Computed values

LaAuPb (P63mc, hexagonal) by hybrid DFT (HSE06) -> K0 68 GPa
Sc3Ir2Cu (Cmmm, orthorhombic) by DFT (PBEsol) -> K0 149 GPa
Li2AlRhO4 (P2/m, monoclinic) by hybrid DFT (HSE06) -> K0 149 GPa
ordered RbCl0.2I0.8 (Immm, orthorhombic) by DFT (PBEsol) -> K0 12 GPa